## As4 Cd1 Ge2 Zn1 (I-4), S_As defect
a hydrogen-like model (on r²SCAN's band mass) results
remark: a hydrogen-like estimate
HSE06 trap depth of the deepest defect level, relative to the nearest band edge: 0.00 eV
S donor level below the conduction band minimum (HSE06): 0.00 eV